First-principles data

Compound & Space group & Method & Remark & Formation energy [eV/atom] & experiment \\
\hline
Cu2IrZn & P4/mmm & RPA@PBEsol & doubtful: it includes the strain energy of another functional's geometry & -0.10 & - \\
PbZn3Se3Te & Pmm2 & HSE06 hybrid DFT & - & -0.63 & - \\
BaHOCl & P63mc & MACE-MPA-0 (machine-learned potential) & - & -2.26 & BaCl2Ba(OH)2 (phase not stated): formation enthalpy = -1824.4 kJ/mol, or -2.3636 eV/atom (298 K) \\
NiC2N2Se2 & C2/m & rVV10 & - & 0.25 & - \\
TiTa2V3N6 & P3m1 & HSE06 hybrid DFT & - & -1.27 & - \\
MgZrIrCu & F-43m & DFT (PBEsol) & - & -0.44 & - \\
Y3LuZn2In2 & P-4m2 & r2SCAN meta-GGA & - & -0.49 & - \\
TaMoCo6 & P4/mmm & r2SCAN+rVV10 & - & 0.04 & - \\
AgInAt4 & I-4 & WC & doubtful: it includes the strain energy of another functional's geometry & -0.40 & - \\
YTaAs & I4/mmm & MS-B86bl & - & -0.86 & - \\
Ir2PdLi3 & Cmmm & r2SCAN meta-GGA & - & 0.00 & - \\
Sc2RuFe & P4/mmm & RPA@PBEsol & doubtful: it includes the strain energy of another functional's geometry & -0.26 & - \\
LiY2Ag & P4/mmm & HSE06 hybrid DFT & - & -0.13 & - \\
Zr5TaIr2 & P-4m2 & LAK & doubtful: it includes the strain energy of another functional's geometry & -0.43 & - \\
Pb3SnS4 & P4/mmm & vdW-DF3-opt1 & - & -0.63 & - \\
RuNi2Cu & P-6m2 & MACE-MPA-0 (machine-learned potential) & - & 0.11 & - \\
Sc3Ag2Zn & P4/mmm & MS-PBEl & - & -0.39 & - \\
RhCu5 & Cmmm & HSE06 hybrid DFT & - & 0.00 & - \\
CdInGaSiO6 & R3 & MACE-MPA-0 (machine-learned potential) & - & -1.97 & - \\
ordered Ta0.5Nb0.5Mo2 & P-3m1 & optB88-vdW & - & -0.10 & - \\
TlSe-type In0.5Ga0.5Te & I4/mcm & r2SCAN meta-GGA & - & -0.36 & - \\
indium orthoniobate (InNbO4) & Pnc2 & DFT (PBEsol) & - & -2.28 & - \\
Cd2AgSn & F-43m & PET-OMAD-S (machine-learned potential) & - & 0.08 & - \\
strontium superoxide (SrO4) & P2/m & DFT-LDA & - & -1.28 & - \\